Computed values

compound & symmetry & system & method & remark & result \\
\hline
gallium(III) arsenide & F-43m & N substituting for As at the As core of a 30° Shockley partial, Burgers vector 1/6⟨112⟩, line along ⟨110⟩, glide plane (111), core structure: glide set, with its core atoms paired along the line, one defect per 16.0 Å of line & dielectric-dependent r2SCAN hybrid on r2SCAN geometries & the same calculation in r2SCAN missed its lab check in Si; includes the potential of a charged line, which depends on the cell & defect–dislocation binding energy at midgap E$_F$, q = -2 at the core and q = 0 in the bulk, positive for attraction 0.81 eV \\
silicon & Fd-3m & interstitial silver atom at a pure-edge Lomer dislocation, Burgers vector 1/2⟨110⟩, line along ⟨110⟩, glide plane (001), core structure: 5/7 ring, one defect per 15.4 Å of line & r2SCAN meta-GGA & this method missed its lab check; the crystal between the cell's cores is strongly sheared & defect–dislocation interaction energy at defect charge q = +1, with attraction counted as positive 1.28 eV \\
InP & F-43m & Si on P's site at the P core of the Lomer edge dislocation, Burgers vector 1/2⟨110⟩, line along ⟨110⟩, glide plane (001), core structure: 5/7 ring, one defect per 16.7 Å of line & HSE06 on r2SCAN geometries & the same calculation in r2SCAN missed its lab check in Si; includes the potential of a charged line, which depends on the cell; the crystal between the cell's cores is strongly sheared & defect–dislocation interaction energy at defect charge q = -1, with attraction counted as positive 0.89 eV \\
silicon carbide & F-43m & Ga replacing Si at a full screw dislocation, Burgers vector 1/2⟨110⟩, line along ⟨110⟩, core structure: glide set, reconstructed with a double period, one defect per 12.3 Å of line & r2SCAN meta-GGA & this method missed its lab check in Si & defect–dislocation interaction energy at defect charge q = -1, with attraction counted as positive 0.57 eV; defect–dislocation interaction energy at defect charge q = 0, with attraction counted as positive 1.14 eV \\